Compound; Symmetry; Case; Method; Remark; Result; lab value
C5H5ClIAs; P2_1/m; at p = 2 GPa; rVV10; doubtful; hole effective mass mh* harmonically averaged over directions 1.855 m₀; -
CoPSe4; C2/m; -; vdW-DF-C09; -; hole effective mass mh* harmonically averaged over directions 0.779 m₀; -
CaMg5Se6; C2/m; -; GLLB-SC; -; hole effective mass mh* harmonically averaged over directions 0.451 m₀; -
Zn3P2O8; P-1; uniaxially strained by -2.25% along [010]; r2SCAN; -; "hole effective mass mh* harmonically averaged over directions 1.722 m₀; total energy per atom referenced to zero strain 1.341 meV per atom; uniaxial stress (+ tensile, − compressive) -1.656 GPa"; -
SrZrTeO6; P312; -; mTASK; doubtful; hole effective mass mh* harmonically averaged over directions 5.490 m₀; -
fcc Ar; -; at p = 6 GPa; HSE06+D3; doubtful; hole effective mass mh* harmonically averaged over directions 1.448 m₀; -
RbMg4As3; P4/mmm; -; PBEsol; -; "hole effective mass mh* harmonically averaged over directions 0.710 m₀; arithmetic mean of the Voigt and Reuss shear moduli 15.50 GPa; E_VRH 39.18 GPa; C11 79.94 GPa; C12 13.22 GPa"; -
MgHgZn2TeSe3; Cm; +1.5% biaxial strain parallel to (001); r2SCAN; -; "hole effective mass mh* harmonically averaged over directions 0.283 m₀; total energy per atom referenced to zero strain 2.013 meV per atom; half-trace of the in-plane stress tensor (compression negative) 0.826 GPa"; -
Li3NbS2Se2; Cmm2; -; r2SCAN; doubtful; hole effective mass mh* harmonically averaged over directions 1.876 m₀; -
Pb3ZnSe3Te; Pm; -; PBEsol; -; hole effective mass mh* harmonically averaged over directions 0.425 m₀; -
In2GaAlO6; Cm; -; mBJ; doubtful; hole effective mass mh* harmonically averaged over directions 2.422 m₀; -
BaSrZr2O6; Amm2; -2% biaxial strain in the (100) plane; PBEsol; doubtful: the result may have an error that comes from the set-up or the analysis; hole effective mass mh* harmonically averaged over directions 1.228 m₀; -
BaP3; P2_1/c; -; revTPSS; doubtful; hole effective mass mh* harmonically averaged over directions 0.756 m₀; -
MgAl2SiO6; P-3m1; -; rev-vdW-DF2; -; "hole effective mass mh* harmonically averaged over directions 1.269 m₀; median ħω of optical transitions 11.30 eV"; -
AgC2N3; Cmcm; -; TASK; doubtful; hole effective mass mh* harmonically averaged over directions 1.084 m₀; -
ScBiO4; Cmmm; at p = 2 GPa; LMBJ; -; hole effective mass mh* harmonically averaged over directions 2.118 m₀; -
CsGeO6Cl; P312; +1.6% uniaxial strain along [11-20], other dimensions held; r2SCAN; doubtful; hole effective mass mh* harmonically averaged over directions 6.067 m₀; -
C6H4BCl3N2Te; C2/m; cell parameters taken from C6H4BCl3N2Se; r2SCAN+D3(BJ)+SOC; doubtful; hole effective mass mh* harmonically averaged over directions 1.206 m₀; -
BaLi4Se3; Cmcm; -; r2SCAN; -; hole effective mass mh* harmonically averaged over directions 0.742 m₀; -
C4H4N6O5; P21/c; -; r2SCAN+D3(BJ); doubtful; hole effective mass mh* harmonically averaged over directions 4.417 m₀; -
C28H12F4N4O2S2; P-1; at p = 3 GPa; LDA; doubtful: the gap is so narrow that the bands may be inverted; hole effective mass mh* harmonically averaged over directions 1.047 m₀; -
C18H10Cl2O2S2; P-1; at p = 0.5 GPa; rVV10; -; hole effective mass mh* harmonically averaged over directions 4.691 m₀; -
Li3CuI4; Amm2; -; r2SCAN+SOC; -; hole effective mass mh* harmonically averaged over directions 1.023 m₀; -
NaAg2PS4; I-42m; -; PBEsol; -; hole effective mass mh* harmonically averaged over directions 0.678 m₀; -
C6FI2N3O6; C2; -; rVV10; -; hole effective mass mh* harmonically averaged over directions 3.415 m₀; -
K5AgO2Po; P4/mmm; -; AK13; doubtful; hole effective mass mh* harmonically averaged over directions 3.487 m₀; -
vacancy-ordered double perovskite Cs2TeBr6; -; uniaxially strained by -0.75% along [001]; PBEsol; doubtful; hole effective mass mh* harmonically averaged over directions 1.534 m₀; -
KCNTe; Pbcm; -; PBEsol; -; hole effective mass mh* harmonically averaged over directions 1.780 m₀; -
CdS; R3m; at p = 1.5 GPa; PBEsol; -; hole effective mass mh* harmonically averaged over directions 0.323 m₀; CdS (P63mc) at ambient pressure: hole mass = 0.8 m_e (300 K)
KAg3ZnC6N6; P312; on the lattice of KAg3CdC6N6; r2SCAN; doubtful: it relaxed to a cell whose proportions differ from the given one's by over 8%; hole effective mass mh* harmonically averaged over directions 0.941 m₀; -
orpiment (As2S3); P2_1/c; +2% biaxial strain parallel to (010); rev-vdW-DF2; -; "hole effective mass mh* harmonically averaged over directions 0.838 m₀; total energy per atom referenced to zero strain 4.396 meV per atom; half-trace of the in-plane stress tensor (compression negative) 1.547 GPa"; -
MgAg2ZrSe4; I-4; +3.6% biaxial strain parallel to (001); rMS-RPBEl; -; hole effective mass mh* harmonically averaged over directions 1.138 m₀; -